Calculations on a vacant O site near the interface of orthorhombic-phase Hf0.5Zr0.5O2(100) on amorphous SiO2 (1.8 Å into the amorphous SiO2 from interface 1, total charge 0, reaction: Si-Si + H2 → Si-H + H-Si) with HISS (remark: one path at one site in one model; may include a change elsewhere in the stack; not checked against measurements) yield an energy change from the isolated neutral site and gaseous H2 to the initial state of 0.18 eV and a ΔE_TS vs. neutral site + H2(g) of 2.68 eV.

Calculations on an O vacancy near the interface of nitrided SiO2 on Si(001) (1.1 Å into the Si from interface 1, total charge 0, reaction: Si-Si + H2 → Si-H + H-Si) with HISS (remark: one path at one site in one model; not checked against measurements) yield an energy change from the isolated neutral site and gaseous H2 to the initial state of 0.57 eV, a ΔE_TS vs. neutral site + H2(g) of 2.59 eV and an energy of the final state with respect to the neutral site plus free H2 of 0.60 eV.

With RPBE, we obtain for an O vacancy near the interface of amorphous SiO2 on amorphous InGaZnO4 (2.2 Å into the amorphous InGaZnO4 from interface 1, total charge 0, reaction: the O vacancy + H2 → 2 H on its cations) (remark: one path at one site in one model; may include a change elsewhere in the stack; not checked against measurements) an energy change from the isolated neutral site and gaseous H2 to the initial state of 0.71 eV, a ΔE_TS vs. neutral site + H2(g) of 1.38 eV and an energy of the final state with respect to the neutral site plus free H2 of 0.77 eV.

With r2SCAN+rVV10, we obtain for near-interface V_O, a-Al2O3 on bixbyite In2O3(001) (2.4 Å into the bixbyite In2O3 from interface 1, total charge 0, reaction: the O vacancy + H2 → 2 H on its cations) (remark: one path at one site in one model; not checked against measurements) an energy change from the isolated neutral site and gaseous H2 to the initial state of 1.35 eV and a ΔE_TS vs. neutral site + H2(g) of 1.75 eV.

With HISS, we obtain for O-vacancy defect near the interface of an amorphous HfO2 film on amorphous In3GaZn2O8 (6.3 Å into the amorphous In3GaZn2O8 from interface 2, total charge 0, reaction: the O vacancy + H2 → 2 H on its cations) (remark: one path at one site in one model; may include a change elsewhere in the stack; not checked against measurements) an energy change from the isolated neutral site and gaseous H2 to the initial state of 0.38 eV, a ΔE_TS vs. neutral site + H2(g) of 1.13 eV and an energy of the final state with respect to the neutral site plus free H2 of -0.16 eV.

With HISS, we obtain for a regular Ge-Ge bond near the nitrided GeO2/Ge(001) interface (1.1 Å into the Ge from interface 2, total charge 0, reaction: Ge-Ge + H2 → Ge-H + H-Ge) (remark: one path at one site in one model; not checked against measurements) an energy change from the isolated neutral site and gaseous H2 to the initial state of 0.26 eV, a ΔE_TS vs. neutral site + H2(g) of 3.17 eV and an energy of the final state with respect to the neutral site plus free H2 of 0.98 eV.

With HISS, we obtain for an O vacancy near the interface of SiO2 on the (0001) and (000-1) faces of 4H-SiC (3.1 Å into the amorphous SiO2 from interface 1, the Si face, (0001), of 4H-SiC against SiO2, total charge 0, reaction: Si-Si + H2 → Si-H + H-Si) (remark: one path at one site in one model; not checked against measurements) an energy change from the isolated neutral site and gaseous H2 to the initial state of 0.64 eV, a ΔE_TS vs. neutral site + H2(g) of 2.56 eV and an energy of the final state with respect to the neutral site plus free H2 of -0.25 eV.

Calculations on a regular Ga-O bond near the interface of amorphous Al2O3 on β-Ga2O3(-201) (1.8 Å into the β-Ga2O3 from interface 1, total charge 0, reaction: Ga-O + H2 → Ga-H + H-O) with HISS (remark: one path at one site in one model; the reactants have a lower arrangement; not checked against measurements) yield an energy change from the isolated neutral site and gaseous H2 to the initial state of 2.18 eV.